1. β-Si3N4(0001) with 6.0 OH and 6.0 NH per nm², reaction O-[C3H9Si]* + Hf(NMe2)4 → O-Hf(NMe2)3* + [C3H9Si]NMe2 (Hf(NMe2)4 = tetrakis(dimethylamido)hafnium) at a full inhibitor layer of (dimethylamino)trimethylsilane (bound by SiMe3(NMe2) + H* → SiC3H9* + C2H7N; 2.0 per nm²), less one molecule per cell,, 1.50 nm² cell, gas at 10 Pa: transition-state theory on HSE06-D3(BJ)//r2SCAN+rVV10 (remark: not checked against measurements; an unconfirmed saddle; the slab has a lower form; with estimated vibrations) log10 of the rate constant of the reaction from the adsorbed state in s⁻¹ (250 °C) -12.6